First-principles data

| Compound | Space group | Case | Method | Remark | Result |
|---|---|---|---|---|---|
| Rh3Pt(100) surface | I4/mmm | 7.6 Å thick film | HISS | - | calculated band gap E_g 0.00 eV |
| SnGe4S4Te | R3m | - | PBEsol | - | wavenumber of the lowest-lying optical phonon at the Brillouin zone centre (negative if imaginary) 33.89 cm-1 |
| UCuSb2(101) surface | P4/nmm | 3.9 Å thick film | LDA | - | vacuum work function 4.52 eV |
| InGa4P4As(11-20) surface | R3m | 3.9 Å thick film | HSE06 | - | ionization potential (IP) 5.96 eV |
| SrTeO4 | C2/c | (001) surface, 6.2 Å film | HSE06 | - | EA 4.46 eV |
| CoPdNi4 | P4mm | - | PBEsol | - | elastic constant C13 183.4 GPa; elastic constant C33 292.5 GPa; elastic constant C44 143.2 GPa; maximum local spin moment 1.811 μ_B; Hill-averaged Poisson ratio 0.301; polycrystalline longitudinal elastic wave velocity v_l 6.031 km/s |
| MoI3 | Pmmn | neutral Mo self-interstitial, 32-atom supercell | PBEsol+DMFT | - | largest long-lived d-shell local moment in the paramagnetic state 2.577 μ_B; largest instantaneous d-shell magnetic moment 2.884 μ_B |
| SrPdP(11-20) surface | P-6m2 | 8.2 Å thick film | r²SCAN+D3(BJ)-ATM+SOC | - | vacuum work function 3.42 eV |
| UV2O6 | P-31m | In incorporated on the vanadium sublattice, substituted fraction x = 1/6 | r2SCAN | doubtful | near-Fermi-level density of states (DOS, window half-width ≈ 0.4 eV) 0.362 states/eV per atom; spin polarisation in the vicinity of the Fermi level 99.98 % |
| RhCoAl2 | Fm-3m | Fe substituting for Co, 1 in 8 | PBEsol | - | substitutional energy 0.25 eV |
| KAuCl2 | C2/m | - | LDA | - | electron band mass 0.63 m₀ |
| Ag4CuNiAl2Te8 | C2 | - | SOGGA | doubtful: it includes the strain energy of another functional's geometry | mixing enthalpy with respect to I-4 Ag2CuAlTe4 and I-4 Ag2NiAlTe4 -0.906 meV atom⁻¹ |
| RbCaCl3 | P4/mbm | - | LDA | doubtful: it includes the strain energy of another functional's geometry | heat of formation -2.43 eV/atom |
| NbRu3Co2Al4 | P4mm | - | PBEsol | - | elastic constant C33 351.6 GPa; elastic constant C44 103.2 GPa; Hill-averaged Poisson ratio 0.286; polycrystalline longitudinal elastic wave velocity v_l 6.609 km/s; polycrystalline transverse sound velocity 3.617 km/s; Debye temperature from elastic wave velocities 509.9 K |
| Rh3Zn | I4/mmm | neutral Zn-on-Rh antisite (site 1 of 2), 32-atom cell | HSE06 | - | near-Fermi-level density of states (DOS, window half-width ≈ 0.4 eV) 0.580 states/eV per atom |
| LiLa2FeO6 | R-3 | Br incorporated on the Li sublattice, substituted fraction x = 1/4 | HSE06 | not the ground state | calculated HOMO-LUMO gap 1.694 eV; total magnetic moment per cell 14 μ_B; maximum local spin moment 3.361 μ_B |
| Ag2CuSiS4 | I-4 | In incorporated on the Si sublattice, substituted fraction x = 1/4 | r2SCAN | - | substitutional energy 1.17 eV |
| MgHg4STe4 | Imm2 | - | HISS | - | calculated widest band gap in the vicinity of the Fermi level 0.523 eV; calculated HOMO-LUMO gap 0.523 eV |
| Ba4BiI5 | Immm | - | MACE-MPA-0 (machine-learned potential) | - | wavenumber of the lowest-lying optical phonon at the Brillouin zone centre (negative if imaginary) 19.28 cm-1 |
| Ru2RhCoAl4 | R3m | - | r²SCAN+SOC | - | near-Fermi-level density of states (DOS, window half-width ≈ 0.2 eV) 0.358 states/eV per atom |
| Cr3Si-type Nb3Pt | - | Cr incorporated on the Pt sublattice, substituted fraction x = 1/8 | r²SCAN+rVV10 | - | near-Fermi-level density of states (DOS, window half-width ≈ 0.4 eV) 0.921 states/eV per atom |
| Hf2Si | I4/mcm | Zn incorporated on the Si sublattice, substituted fraction x = 1/8 | HSE06 | - | near-Fermi-level density of states (DOS, window half-width ≈ 0.4 eV) 0.419 states/eV per atom |
| BaSr3Sb2O(100) surface | I4mm | 5.0 Å thick film | HSE06 | - | ionization potential (IP) 2.61 eV |
| ordered In0.75Ga0.25As | Amm2 | - | PBEsol | - | heat of formation -0.14 eV/atom |
| PdPtGe | I-4m2 | - | rMS-RPBEl | - | near-Fermi-level density of states (DOS, window half-width ≈ 0.2 eV) 0.274 states/eV per atom; average electron speed at the Fermi level 9.824 10⁵ m/s |
| BaAgHgGa3 | P63/mmc | - | PBEsol | - | heat of formation -0.30 eV/atom |
| SrCu3Ge2 | C2/m | (110) surface, 3.9 Å film | PBEsol | - | near-Fermi-level density of states (DOS, window half-width ≈ 0.2 eV) 0.614 states/eV per atom |
| Hg2ZnO3 | Cmc21 | neutral Zn monovacancy, 36-atom supercell | HSE06 | doubtful | total magnetic moment per cell 2 μ_B |
| ilmenite NiTiO3 | R-3 | Pb substituting for Ni, 1 in 8 | LDA | not the ground state; doubtful: it includes the strain energy of another functional's geometry | substitutional energy 0.82 eV |
| Ce3YAg8In4 | Pm-3m | - | PBEsol | - | net magnetization 0.11 μB/atom |
| H6AlO4I | C2/c | Ge incorporated on the Al sublattice, substituted fraction x = 1/4 | r2SCAN | - | substitutional energy 6.42 eV |
| Hg2Zn3Se2Te3 | R3m | (11-20) surface, 8.6 Å film | PBEsol | - | γ_surf 0.26 J/m^2 |